CHGNet 0.3.0 (machine-learned potential) run on 9R-BaSiO3, (0001) biaxial strain, ε = -0.75% finished: elastic strain energy = 1.308 meV/atom, average in-plane stress (tensile positive) = -2.322 GPa
r2SCAN+rVV10 run on Be2STe [#122] finished: calculated Eg = 2.56 eV
MN12-SX run on GeSi3 [#156] finished: calculated minimum direct energy gap = 1.250 eV
SevenNet-l3i5 (machine-learned potential) run on CaPbSn2O6 [P4/mmm] finished: Hill shear modulus = 77.81 GPa, VRH Young's modulus = 198.1 GPa, elastic tensor component C11 = 271.5 GPa, elastic tensor component C12 = 83.55 GPa, elastic tensor component C13 = 80.93 GPa, elastic tensor component C33 = 274.7 GPa
MACE-MPA-0 (machine-learned potential) run on Cd3Zr [#221] finished: isotropic aggregate VP = 3.891 km/s, polycrystalline transverse sound velocity = 2.241 km/s, θD from elastic constants = 266.0 K
DFT-PBEsol run on Ni2FeMn [#47], +1.5% [001] uniaxial strain (remark: not the ground state) finished: magnetic moment = 1.24 μB per atom
evGW0@r2SCAN run on C6H16O14 [#2], external pressure of 2 GPa finished: calculated Eg = 8.31 eV
r2SCAN+SOC run on Cu4Zr6HfY [#107] finished: heat of formation = -0.10 eV/atom